First-principles data

pair of neutral Si and Xe atoms in vacuum, energetically most favorable electronic state identified / scalar-relativistic r2SCAN / energy of the highest occupied orbital at an internuclear distance of 0.6 Å -3.33 eV / energy of the highest occupied orbital at an internuclear distance of 0.7 Å -3.12 eV / energy of the highest occupied orbital at an internuclear distance of 0.8 Å -3.16 eV / energy of the highest occupied orbital at an internuclear distance of 0.9 Å -3.68 eV / energy of the highest occupied orbital at an internuclear distance of 1 Å -3.58 eV / energy of the highest occupied orbital at an internuclear distance of 1.1 Å -3.54 eV
amorphous SiO2 with 4.1×10¹⁴ OH/cm², reaction O-[C6H12BO2]* + MoO2Cl2 → O-MoOCl2(O[C6H12BO2])* at a full inhibitor layer of pinacolborane (bound by HBpin + H* → BC6H12O2* + H2; 2.8 per nm²), less one molecule per cell,, 1.45 nm² supercell, gas pressure 10 Pa / transition-state theory on optB88-vdW//r2SCAN+rVV10 (remark: not checked against measurements; one patch of a glass that a learned potential made; the product can fall back, so it assumes a further step that takes 1 s; the slab has a lower form; with estimated vibrations) / lg(r_net / s⁻¹) per site, competing pathways excluded, T = 250 °C -11.5 / lg(r_net / s⁻¹) per site, competing pathways excluded, T = 400 °C -12.0 / lg(r_net / s⁻¹) per site, competing pathways excluded, T = 550 °C -12.4
bare Cu(111), tricarbonyl(2,3-dimethylbutadiene)ruthenium adsorbed on a full inhibitor layer of pyridine (bound by pyridine → C5H4N* + ½ H2; 4.7 per nm²), less one molecule per cell,, 1.48 nm² cell, gas at 10 Pa / transition-state theory on r2SCAN+rVV10 (remark: not checked against measurements; with estimated vibrations) / base-10 logarithm of the equilibrium fractional coverage of the intact adsorbate at 250 °C, without reactions -6.5
gaseous Rh(C2H4)(CO), name: carbonyl(ethylene)rhodium / CCSD(T)//ωB97X-D3(BJ) (remark: not checked against measurements) / VIE 8.17 eV / vertical electron affinity EA_v 1.56 eV / electron affinity (adiabatic) 1.79 eV / vertical electron detachment energy of the anion 1.97 eV
amorphous In2O3, In atom (neighbours O at 2.07, 2.11, 2.12 and 2.27 Å; nearest metal In at 3.04 Å; 2.11 Å from the defect) at an O vacancy (charge +1; the missing O was bonded to 3 In; nearest metals In at 2.0 Å, In at 2.1 Å, In at 2.5 Å, In at 3.4 Å and In at 3.7 Å) / HSE06 on r2SCAN geometries (remark: a learned potential made the glass; this form is never the stable one in HSE06) / local s spin magnetization inside the PAW sphere 0.043 electrons / on-site p spin magnetisation within the PAW radius 0.052 electrons / l = 2 spin population in the atom's PAW augmentation sphere 0.011 electrons
SiF2 on the Si-terminated IrSi(011) surface (axes b < a < c) / detailed balance with unit sticking on optB88-vdW//rev-vdW-DF2 (remark: the same calculation in rev-vdW-DF2 missed its lab check on binding energies) / log10(k_des/s⁻¹) at 200 °C -11.1 / log10(k_des/s⁻¹) at 300 °C -6.3 / log10(k_des/s⁻¹) at 400 °C -2.8
clean W(110), reaction Hf(NMe2)4 → Hf(NMe2)3* + NMe2* (Hf(NMe2)4 = tetrakis(dimethylamido)hafnium) at a full inhibitor layer of 2,2,6,6-tetramethyl-3,5-heptanedione (enol) (bound by Hthd → C11H19O2* + ½ H2; 1.3 per nm²), 1.48 nm² supercell / r2SCAN+rVV10 / transition-state Hf–N distance (reacting atoms) 3.43 Å / transition-state N–W distance (reacting atoms) 2.09 Å
Si3≡C• dangling bond near the SiO2/4H-SiC polar-face interfaces, model 3, in the 4H-SiC, 0.9 Å away from interface 2 with SiO2, C face (000-1) / HISS (remark: one site in one model; the same calculation in HSE06 failed its lab check) / 0/-1 CTL referenced to the 4H-SiC VBM 2.16 eV
gas-phase dissociative electron attachment e⁻ + TeMe(SiH3) → TeMe⁻ + SiH3 / PBE0-D3(BJ)//ωB97X-D3(BJ) (remark: not checked against measurements) / 0 K thermochemical threshold energy 0.98 eV
pair of neutral Ne and Cr atoms in vacuum, energetically most favorable electronic state identified / scalar-relativistic r2SCAN / ΔE from the lowest to the next-lowest electronic configuration found at R = 0.6 Å 0.15 eV / ΔE from the lowest to the next-lowest electronic configuration found at R = 0.7 Å 0.21 eV / ΔE from the lowest to the next-lowest electronic configuration found at R = 0.8 Å 0.46 eV / ΔE from the lowest to the next-lowest electronic configuration found at R = 0.9 Å 0.51 eV / ΔE from the lowest to the next-lowest electronic configuration found at R = 1 Å 0.32 eV / ΔE from the lowest to the next-lowest electronic configuration found at R = 1.4 Å 0.67 eV
gaseous IrCp(N2), name: (cyclopentadienyl)(dinitrogen)iridium / ωB97M-V//ωB97X-D3(BJ) / Ir-centred 5d character of the orbital holding the additional electron in the structurally relaxed anion 51 % / C-centred 2p character of the orbital holding the additional electron in the structurally relaxed anion 26 % / N-centred 2p character of the orbital holding the additional electron in the structurally relaxed anion 20 % / RMS radius of the excess-electron orbital in the relaxed anion 2.0 Å
Sn4As3 (R-3m), r2SCAN-optimized geometry / r2SCAN + Boltzmann transport with a constant relaxation time (remark: this method missed its lab check on Hall coefficients for a constant mean free path; without dispersion, so weakly bound layers or chains may lie too far apart; the mean Hall coefficient's sign depends on the scattering that is assumed) / ordinary Hall coefficient R_0 at 295 K in a weak field parallel to a (negative for electron-like carriers) -1.92 ×10⁻¹⁰ m³/C / low-field ordinary Hall coefficient R_H at 295 K for B ∥ c -3.35 ×10⁻¹⁰ m³/C / ordinary Hall effect (OHE) coefficient averaged over orientations at 295 K (weak field, negative for electrons) -2.40 ×10⁻¹⁰ m³/C
model native oxide of Cu: Cu2O(100), bridging OH coverage 5.6 per nm², reaction O-H* + MoCp2H2 → O-MoH2(C5H5)* + CpH (with that O pulled off the surface; MoCp2H2 = bis(cyclopentadienyl)dihydridomolybdenum), 1.43 nm² supercell, gas pressure 10 Pa / transition-state theory on rev-vdW-DF2//r2SCAN+rVV10 (remark: this method missed its lab check on sticking probabilities; other bonds change too; with estimated vibrations) / lg(r_net / s⁻¹) per site, competing pathways excluded, T = 150 °C -13.9 / lg(r_net / s⁻¹) per site, competing pathways excluded, T = 250 °C -11.5 / lg(r_net / s⁻¹) per site, competing pathways excluded, T = 350 °C -9.8 / lg(r_net / s⁻¹) per site, competing pathways excluded, T = 450 °C -8.6
gallium nitride (GaN), Si on the Ga site complexed with Fe on the Ga site, charge +1, C1 symmetry, local vibrational mode: the 7th highest of 7, in a phonon gap / DFT (r2SCAN) (remark: its lab check passed, but had no case like this) / ²⁸Si→³⁰Si isotope shift of the harmonic frequency for the defect's Si atom -5.5 cm^-1
isolated TiO2(112) slab of 6 cation layers cleaved from bulk anatase (I41/amd), 1 H2O adsorbed on each surface per 29 Å² cell / r2SCAN+rVV10 (remark: not checked against measurements) / surface stress f_xx (x along the 5.34 Å cell edge, tensile > 0) -0.67 N/m / surface stress τ transverse to the 5.34 Å unit-cell edge (τ > 0 tensile) 0.84 N/m / magnitude of the shear component of the surface stress along the 5.34 Å axis 0.00 N/m
wurtzite AlN with Si on 8.33% of the cation sites and C on 8.33% of the anion sites, stress-free, one quasi-random Al44Si4C4N44 cell / r2SCAN+rVV10 / (Z*_11 + Z*_22)/2 of C, mean, with axis 3 along c -2.58 e / mean c-axis Born effective charge of C -2.71 e
monoclinic hafnium oxide (P2_1/c), Fe on the Hf site, charge -2, spin 2, about C1 symmetry, nucleus: O with 3 Hf at 2.11 to 2.19 Å and 1 Fe at 2.23 Å, 2.23 Å from the atom with the most spin, mean of 2 alike / hybrid DFT (HSE06) / spin-up minus spin-down p occupation in the atom's PAW sphere 0.016 electrons
vacancy-compensated Hf-doped zinc-blende Al0.67Sc0.33N (Hf on 12.5% and vacancies on 4.17% of cation sites), stress-free, Al24Sc16Hf6N48 SQS supercell, one configuration / r2SCAN+rVV10 / CN_eff(Al) 4.0 / d_mean(Al), bond length 1.916 Å / CN_eff(Sc) 3.9 / d_mean(Sc), bond length 2.081 Å / CN_eff(Hf) 4.0 / d_mean(Hf), bond length 2.031 Å
ScBr* + H* → Sc* + HBr* on Al3Sc(111) (mixed Al/Sc termination) / rev-vdW-DF2 (remark: this method missed its lab check; no saddle, and the path may rise further) / forward barrier on the proposed reaction coordinate, measured from the reactants adsorbed apart from each other 3.01 eV
cobalt (Co) (Fm-3m), interstitial F (F_i) diffusion, FM / PBEsol on rescaled RPBE geometries (remark: not checked against measurements) / migration energy for three-dimensional diffusion excluding zero-point energy 0.64 eV / energy barrier to diffusion in 3D with zero-point vibrational energy from RPBE 0.61 eV
amorphous In-Ga-Zn oxide (In:Ga:Zn = 3:1:1), O atom (bonded to 1 In and 2 Ga at 1.83 to 2.21 Å), defect-free, quenched sample 3 / DFT (r2SCAN) (remark: such values missed their lab check; a learned potential made the glass) / ¹⁷O quadrupole coupling C_Q (eQV_zz/h) 4.92 MHz / EFG asymmetry parameter η 0.48
gaseous hexacarbonylchromium (Cr(CO)6), Cr atom (bonded to 6 C), molecule in vacuo / r2SCAN on r2SCAN+rVV10 geometries / ground-state QTAIM charge of Cr 1.21 e / Bader charge on Cr in the core-hole state, including the charge of the hole 1.00 e
a-In–Ga–Zn–O with cation ratio In:Ga:Zn = 1:4:1, O atom (of a hydroxyl; neighbours Ga at 1.94 Å (which has 4 O), Zn at 2.04 Å (4 O); H at 0.970 Å; 0.97 Å from the defect) at interstitial H (charge +1; as a hydroxyl; nearest metals Ga at 2.5 Å, Zn at 2.5 Å, In at 3.0 Å, Ga at 3.4 Å and In at 3.4 Å) / LAK on r2SCAN geometries (remark: such values missed their lab check; a learned potential made the glass) / ¹⁷O quadrupole coupling C_Q (eQV_zz/h) -6.14 MHz / EFG asymmetry parameter η 0.52
amorphous Ga2O3, Ga atom (bonded to 5 O; 3.42 Å from the defect) at an O vacancy holding one H (charge +1; as H on metal; the missing O was bonded to 3 Ga; nearest metals Ga at 1.7 Å, Ga at 1.9 Å, Ga at 2.1 Å, Ga at 3.3 Å and Ga at 3.4 Å) / DFT (r2SCAN) (remark: not checked against measurements; a learned potential made the glass; without the cell's charged background, about 0.2 eV higher per unit of positive charge; with the core hole its sign may differ) / Ga 1s binding energy shift in the initial-state approximation, relative to the Ga mean in the pristine film 0.18 eV / initial-state contribution to the Ga 1s binding energy shift, referenced to the same atom with no defect present 0.35 eV
Ta3N5 (Cmcm), F on N's site, on the 8f site with 3 Ta neighbours at a mean 2.01 Å / HSE06 + a hydrogenic model with r2SCAN's band mass / (+2/+1) charge transition level above the VBM 2.26 eV / (+2/+1) charge transition level below the CBM 0.01 eV / (+1/0) charge transition level above the VBM 2.27 eV / (+1/0) charge transition level below the CBM 0.00 eV
dissociation of adsorbed CH3CHCH2 into CH3CHCH* and H* on Si-terminated Mo3Si(110) / r2SCAN+rVV10//rev-vdW-DF2 (remark: not checked against measurements) / Δ_rE for separately adsorbed species 0.07 eV
Al(EtCp)(CH3)2 adsorbed on Al/Co-terminated CoAl(110) / rev-vdW-DF2 (remark: this method missed its lab check; some starts fell apart, so it may be short-lived) / E_ad (negative = bound) -2.68 eV / ΔE_f (vs. Al(s), CH4(g), H2(g)) 5.52 eV
near-interfacial V_O defect with one N atom added, a-SiO2 on a-InGaZnO4, model #2, 0.5 Å into the a-SiO2 from interface 2 / DFT (r2SCAN) (remark: one site in one model; a metastable level in HSE06; the same calculation in HSE06 missed its lab check) / Fermi level above the amorphous InGaZnO4 VBM at which charge states +2 and +1 have equal formation energy 1.01 eV / Fermi level above the amorphous InGaZnO4 VBM at which charge states +1 and 0 have equal formation energy 0.55 eV
tetragonal P42/nmc Hf0.5Zr0.5O2 with Al substituting 6.25% of the cation sites and charge-compensating vacancies on 1.56% of the O sites, stress-free, Hf15Zr15Al2O63 SQS supercell, one configuration / DFT-LDA (remark: not checked against measurements) / shortest axis of the pseudocubic unit cell 5.002 Å / intermediate pseudocubic lattice parameter 5.003 Å / longest pseudocubic axis 5.094 Å
a shorted capacitor of wurtzite Al0.67Sc0.33N (0001) between Pt(111) electrodes, 8 cation planes thick, ordered alloy with zigzag chains of the rarer cation, at +1% biaxial strain, fcc Pt strained to fit the film, abrupt single-domain model, at the interface that the polarization points toward / r2SCAN+rVV10 (remark: not checked against measurements) / number of contacts per unit area between film Al and electrode Pt atoms 14.2 per nm² / minimum Al(film)–Pt(electrode) interatomic distance d_min 2.52 Å / mean separation of film Al and electrode Pt atoms in contact across the interface 2.78 Å / number of contacts per unit area between film Sc and electrode Pt atoms 14.2 per nm² / minimum Sc(film)–Pt(electrode) interatomic distance d_min 2.66 Å / mean separation of film Sc and electrode Pt atoms in contact across the interface 3.16 Å
gas-phase reaction MoO2I → MoO2 + I / a collision-limit estimate on PBE0-D3(BJ) with Lindemann falloff (remark: not checked against measurements) / log10 of the upper-bound first-order rate constant (s⁻¹) at 300 °C under 100 Pa of N2 -15.3
electron-impact cracking of GaH3(C2H4) gas to GaH2(C2H4)⁺ + H + 2e⁻ / B2GP-PLYP-D3(BJ)//ωB97X-D3(BJ) (remark: not checked against measurements) / 0 K thermochemical threshold energy 9.42 eV